Computed values

At the HSE06 on r²SCAN geometries level, an O atom (bonded to 1 In and 3 Zn; 2.46 Å from the defect) at an O vacancy holding two H (charge 0; as two H on metals; the missing O was bonded to 3 In and 1 Zn; nearest metals In at 2.1 Å, Zn at 2.1 Å, In at 2.2 Å, In at 2.6 Å and Zn at 2.9 Å) in amorphous In-Zn mixed oxide with a molar In-to-Zn ratio of 1:3 (remark: such values missed their lab check; a learned potential made the glass) shows a nuclear quadrupole coupling constant C_Q of ¹⁷O of 1.75 MHz.
According to r2SCAN, an O atom (bonded to 1 In, 1 Ga and 1 Zn; 3.47 Å from the defect) at an O vacancy holding two H (charge +2; as one H on metal and a hydroxyl; the missing O was bonded to 1 In, 1 Ga and 1 Zn; nearest metals Ga at 1.6 Å, Zn at 2.0 Å, Zn at 3.0 Å, In at 3.0 Å and In at 3.6 Å) in a-InGaZnO4 (low density, 5.24 g/cc) (remark: such values missed their lab check; a learned potential made the glass) has a nuclear quadrupole coupling constant C_Q of ¹⁷O of 5.21 MHz and an electric field gradient asymmetry parameter of 0.12.